Computed values

## Hf2VIn (P4/mmm, No. 123)
PBEsol+SOC results
electronic DOS in a window of about ±0.2 eV centered on the Fermi energy: 1.098 states/eV per atom

## ZrScRu7 (Cm, No. 8), lattice parameters set to ZrScFe7 values
DFT-PBEsol results
electronic DOS in a window of about ±0.2 eV centered on the Fermi energy: 1.054 states/eV per atom

## Ni5Ag3 (Fmmm, No. 69)
DFT-PBEsol results
electronic DOS in a window of about ±0.2 eV centered on the Fermi energy: 1.395 states/eV per atom
spin polarisation in the vicinity of the Fermi level: -65.60 %
maximum atom-resolved spin moment: 0.490 μB

## CrRePt6 (P4/mmm, No. 123)
WC results
electronic DOS in a window of about ±0.2 eV centered on the Fermi energy: 0.924 states/eV per atom
spin polarisation in the vicinity of the Fermi level: 27.23 %
maximum atom-resolved spin moment: 3.365 μB

## Nb5Mn4Ru (P4/mmm), +3% biaxial strain in the (001) plane, other dimensions held
DFT-PBEsol results
remark: doubtful: the average over energy may be far from the value at the Fermi level itself, and can even change the other way
electronic DOS in a window of about ±0.2 eV centered on the Fermi energy: 0.589 states/eV per atom

## Dy6Al2O (Fm-3m, No. 225)
DFT-HSE06 results
electronic DOS in a window of about ±0.2 eV centered on the Fermi energy: 0.534 states/eV per atom
spin polarisation in the vicinity of the Fermi level: 64.18 %
maximum atom-resolved spin moment: 5.121 μB

## MnFe5CoNi (Immm, No. 71), -1.5% (001) biaxial strain
DFT-r2SCAN results
electronic DOS in a window of about ±0.2 eV centered on the Fermi energy: 0.585 states/eV per atom
spin polarisation in the vicinity of the Fermi level: -41.81 %
maximum atom-resolved spin moment: 2.792 μB

## LaAl2Si2 (P-3m1)
optB88-vdW results
electronic DOS in a window of about ±0.2 eV centered on the Fermi energy: 0.404 states/eV per atom